Computed values

Within DFT (LDA), Zr₂Pt₂Se₅Te₃ [No. 156] is found to have an electronic DOS in a window of about ±0.4 eV centered on the Fermi energy of 0.331 states/eV per atom. C₆F₈O₄ [No. 2] was studied in HSE06+D3, where its longest O bond length in the first coordination shell equals 1.382 Å. Within RPA@r²SCAN, Cu₂In [No. 139] is found to have a formation energy from the elements of 0.0 eV per atom. Measurements on Cu2In (η, P63/mmc) find a formation enthalpy of -24 kJ/mol, or -0.0829 eV/atom. Mg₃HfTi₂Ag₆ [No. 65] (+2% uniaxial strain along [100], other dimensions held) was studied in DFT (r2SCAN), where its mean NN distance equals 2.870 Å, its shortest Mg nearest-neighbour distance equals 2.865 Å and its longest Mg bond length in the first coordination shell equals 3.122 Å. Within GLLB-SC, Al₂SSe₂ [No. 9] is found to have an electron effective mass of 0.28 m0. NaAc₂FeS₆ [No. 225] was studied in BEEF-vdW, where its volume per atom equals 22 Å³ per atom. Within PET-OMAD-S (machine-learned potential), LaCuZn2Si [Imm2] is found to have a Voigt–Reuss–Hill shear modulus of 41.18 GPa, an E_VRH of 106.8 GPa, a Voigt-Reuss-Hill Poisson ratio ν_VRH of 0.297, a polycrystalline longitudinal sound velocity of 4.574 km s⁻¹, a transverse wave speed c_T in a polycrystalline solid of 2.458 km s⁻¹ and a Debye temperature from elastic constants of 314.1 K. Within DFT (r2SCAN), BaHfSb2O8 [C2/m] is found to have a volume per atom of 17 Å³ per atom. Within DFT (r2SCAN), CsNaMgPb [No. 40] is found to have a formation energy from the elements of -0.1 eV per atom. Within HSE12s, Fe₆GaAl [No. 123] is found to have a volume per atom of 13 Å³ per atom. Within hybrid DFT (HSE06), MnPt3Ni4 [P4/mmm] (+1% biaxial strain in the (001) plane, other dimensions held) (remark: not the ground state) is found to have a magnetization M of 1.1 μB per atom. Within DFT (LDA), LiBi [No. 194] is found to have a calculated E_g of 0.0 eV. When LiBi (α, L1_0, P4/mmm) is measured, the band gap is 0 eV (a metal, no gap). NpP [P-6m2] was studied in LDA (VWN) (remark: doubtful: it includes the strain energy of another functional's geometry), where its energy relative to the rock-salt phase equals 285.5 meV per atom. Within r²SCAN+rVV10, PdSBr [C2/m] (+3% biaxial strain in the (001) plane) is found to have a longest Br bond length in the first coordination shell of 2.507 Å and a relative change in the (001) interplanar spacing of -2.292 %. Within DFT (r2SCAN), Ba₂CaSe₃ [No. 164] (on the lattice of Ba2CaS3) is found to have an elastic constant C33 of 93.95 GPa, an elastic constant C44 of 50.21 GPa, a Voigt-Reuss-Hill Poisson ratio ν_VRH of 0.301, a polycrystalline longitudinal sound velocity of 4.538 km s⁻¹, a transverse wave speed c_T in a polycrystalline solid of 2.421 km s⁻¹ and a Debye temperature from elastic constants of 260.3 K. Ag2BiSbS2Cl4 [Amm2] was studied in PET-MAD-S 1.6+D3(BJ) (machine-learned potential), where its minimum optical phonon frequency ω_min at the Γ point (imaginary modes negative) equals -33.75 cm⁻¹.